Calculated properties

At the rev-vdW-DF2 level, H2O2 adsorbed on a bare NiAl(110) slab (molecularly adsorbed at 1.08 per nm²) (remark: at best metastable, as a reacted form is lower in r2SCAN+rVV10) shows a minimum O-Al distance between adsorbate O and surface Al of 2.00 angstrom.